In2GaSe3, 2D form / DFT (PBEsol) / electron affinity: 3.94 eV
LuF3 (space group P-3c1), neutral F vacancy (next to 9 F and 3 Lu), 24-atom cell, F-rich / DFT (PBE) (remark: doubtful) / defect formation energy: 6.18 eV
MgPb (001) (space group C2/m, no. 12), film thickness 16.1 Å / r2SCAN+rVV10 (remark: doubtful: it includes the strain energy of another functional's geometry) / surface energy: 0.50 J/m²
SnSiO4 (space group Cmmm, no. 65) / DFT (PBEsol) / calculated widest gap near the Fermi level: 1.523 eV / calculated gap between filled and empty levels: 1.523 eV
Si9C (11-20) (space group R3m, no. 160), film thickness 7.4 Å / DFT (PBEsol) / mean distance to the nearest neighbour: 2.182 Å / distance between the film's outermost nuclei: 6.639 Å / shortest distance between two atoms: 1.815 Å
L11 NiCu (10-10) (space group R-3m, no. 166), film thickness 5.0 Å / DFT (PBEsol) / work function: 4.85 eV
MnNiF4 (space group Cmmm, no. 65) / DFT-LDA / largest spin moment on one atom: 4.397 μB
YIn2N3 (space group Immm, no. 71) / PBE0@PBE / calculated band gap: 1.98 eV
TiPI (space group P3m1, no. 156) / r2SCANh / calculated widest gap near the Fermi level: 1.389 eV / calculated gap between filled and empty levels: 1.389 eV
Sc2Au2SnGe (space group P-4m2, no. 115) / DFT (PBEsol) (remark: doubtful: the gap is so narrow that the bands may be inverted) / mean electron mass: 0.55 electron masses
SrBi3 (space group Pm-3m, no. 221) / DFT (PBEsol) / volume: 31.0 Å³ per atom
Cu2CdSn (space group P-6m2), (11-20) surface, 4.2 Å film / MACE-MPA-0 (machine-learned potential) / surface energy: 0.68 J/m²
TaNbP2 (space group Imm2), neutral Nb-on-Ta antisite, under -2% of biaxial strain in the (001) plane ({001} on the underlying tetragonal axes), 36-atom cell, from the pure elements / DFT (PBE) / defect formation energy: -0.16 eV
BaSrCd4P4 (space group C2/m, no. 12), neutral interstitial Cu (Cu_i), 30-atom supercell / DFT (PBEsol) / calculated widest gap near the Fermi level: 0.481 eV / calculated gap between filled and empty levels: 0.000 eV
CoNiAl2 (110) (space group P4/mmm, no. 123), film thickness 10.2 Å / DFT (PBE) / mean distance to the nearest neighbour: 2.441 Å / distance between the film's outermost nuclei: 8.344 Å / shortest distance between two atoms: 2.388 Å
rock-salt hafnium carbide (001), film thickness 4.6 Å / DFT (PBEsol) / mean distance to the nearest neighbour: 2.194 Å / distance between the film's outermost nuclei: 2.221 Å / shortest distance between two atoms: 2.194 Å
Be2Cd2HgTe5 (space group Cm, no. 8), Cl replacing Te (Cl_Te) (next to 1 Cd and 3 Hg), 1 of 15 replaced / vdW-DF2 / calculated widest gap near the Fermi level: 0.823 eV / calculated gap between filled and empty levels: 0.000 eV
CdSn5S6 (space group Pm, no. 6) / HSE06 hybrid DFT / calculated widest gap near the Fermi level: 1.068 eV / calculated gap between filled and empty levels: 1.068 eV
Zn2GeSiN4 (space group Pc), neutral Si-on-Ge antisite, 32-atom cell / revPBE+D3 / calculated widest gap near the Fermi level: 2.892 eV / calculated gap between filled and empty levels: 2.892 eV
TiIrO4 (space group Cmmm, no. 65) / SevenNet-l3i5 (machine-learned potential) / lowest optical phonon at the zone centre (negative if imaginary): 104.1 cm⁻¹
Sn2GeSi (space group R3m), neutral Ge vacancy, 28-atom cell / DFT (PBEsol) / mean outward shift of the defect site's first shell of neighbours: -0.363 Å / largest shift of a host atom: 0.444 Å
stannite-type copper cadmium tin sulfide, neutral Cd-on-S antisite (Cd_S), supercell size: 32 atoms, reference: pure elements / DFT (PBE) / defect formation energy: 2.00 eV
CuO (cupric oxide) (space group P42/mmc, no. 131), (101) slab, film thickness 5.0 Å / MACE-MPA-0 (machine-learned potential) / surface energy: 0.41 J/m²
Pb3SiGe4 (space group P-43m, no. 215) / DFT (PBE) / density of states within about 0.4 eV of the Fermi level: 0.180 states/eV per atom / shear modulus (Hill average): 22.77 GPa / Young's modulus (Hill average): 57.86 GPa / highest zone-centre vibration of the computed cell: 308.0 cm⁻¹ / energy of mixing from SiGe and PbGe in the F-43m structure: 47.68 meV/atom